Computed values

r²SCAN gives oxygen on a monolayer of Mo on Pt(111) an O adsorption energy at 1/4 ML coverage of -4.36 eV, a differential O adsorption energy from 1/4 to 1/2 ML of -4.43 eV, an adsorption energy of oxygen on increasing the coverage from 1/2 to 1 ML of -4.02 eV, a work function change at 1/4 ML of -0.19 eV and a ν⊥(O) at 1/4 ML of 514 1/cm.